First-principles data

When an unsupported 5-cation-layer ZrO2 (-111) slab cleaved from the monoclinic P21/c phase (H2O coverage of 6 per 44 Å² on each side) is calculated with r2SCAN+rVV10 (remark: not checked against measurements), the Δd_1,2/d_bulk (cation layers counted from the surface, average of both surfaces) is 0.0 %.
When a (110) slab in vacuum with 10 cation layers cleaved from bulk rock-salt ZnO (space group Fm-3m) (2×2 slab, coverage of 5 H2O per 51 Å² on each face) is calculated with r2SCAN+rVV10 (remark: not checked against measurements), the Δd_1,2/d_bulk (cation layers counted from the surface, average of both surfaces) is 10.3 %, the Δd_2,3/d_bulk (cation layers counted from the surface, average of both surfaces) is -3.9 %, the Δd_3,4/d_bulk (cation layers counted from the surface, average of both surfaces) is 1.9 %, the Δd_4,5/d_bulk (cation layers counted from the surface, average of both surfaces) is -1.0 % and the Δd_5,6/d_bulk (cation layers counted from the surface, average of both surfaces) is 0.8 %.
When an unsupported 8-cation-layer (011) slab cleaved from ferroelectric o-Hf0.5Zr0.5O2 (Pca21) (pristine surfaces, applied biaxial strain -3%, c-axis polarization, Hf and Zr occupying alternate cation planes) is calculated with r2SCAN+rVV10 (remark: this method missed its lab check; it may have no barrier to the lower form; only metastable), the interlayer relaxation between cation layers 1 and 2 relative to the bulk (numbered from the positive polar surface) is 4.6 %, the interlayer relaxation between cation layers 2 and 3 relative to the bulk (numbered from the positive polar surface) is -1.8 %, the interlayer relaxation between cation layers 3 and 4 relative to the bulk (numbered from the positive polar surface) is -1.6 %, the interlayer relaxation between cation layers 4 and 5 relative to the bulk (numbered from the positive polar surface) is 2.1 %, the interlayer relaxation between cation layers 5 and 6 relative to the bulk (numbered from the positive polar surface) is -2.6 % and the interlayer relaxation between cation layers 6 and 7 relative to the bulk (numbered from the positive polar surface) is 8.3 %.
We ran r2SCAN+rVV10 on a freestanding anatase (I41/amd) TiO2 (101) slab with 4 cation layers (each face: 1 O sites substituted by 2 Cl per site, 2×1 cell, 39 Å²) (remark: not checked against measurements) and found that its Δd_1,2/d_bulk (cation layers counted from the surface, average of both surfaces) is 0.7 % and its Δd_2,3/d_bulk (cation layers counted from the surface, average of both surfaces) is 0.4 %.
When a free-standing (10-10) film of hexagonal La2O3, space group P-3m1, 8 cation layers thick (indexing cell: 3.9 × 3.9 × 6.1 Å, adsorbates: none) is calculated with r2SCAN+rVV10 (remark: this method missed its lab check), the interlayer relaxation between cation layers 1 and 2 relative to the bulk (numbered from the surface with the higher vacuum level) is -1.6 %, the interlayer relaxation between cation layers 2 and 3 relative to the bulk (numbered from the surface with the higher vacuum level) is 1.1 %, the interlayer relaxation between cation layers 3 and 4 relative to the bulk (numbered from the surface with the higher vacuum level) is 0.0 %, the interlayer relaxation between cation layers 4 and 5 relative to the bulk (numbered from the surface with the higher vacuum level) is 0.2 %, the interlayer relaxation between cation layers 5 and 6 relative to the bulk (numbered from the surface with the higher vacuum level) is 0.0 % and the interlayer relaxation between cation layers 6 and 7 relative to the bulk (numbered from the surface with the higher vacuum level) is 1.1 %.
When a c-HfO2 (111) slab in vacuum (Fm-3m, 5 cation layers) (NH-for-O exchange at a coverage of 2 per 44 Å² on each surface) is calculated with r2SCAN+rVV10 (remark: not checked against measurements; the film left that phase as it relaxed, and what it became depends on the search), the Δd_1,2/d_bulk (cation layers counted from the surface, average of both surfaces) is 0.3 % and the Δd_2,3/d_bulk (cation layers counted from the surface, average of both surfaces) is 1.6 %.